Task: estimate the DFT-HSE06 result for monoclinic Cu$_{2}$GeS$_{3}$ in Cc, No. 9 (-1% equibiaxial strain in (100)).
Answer: longest center-to-vertex distance in the Ge coordination polyhedron 2.317 Å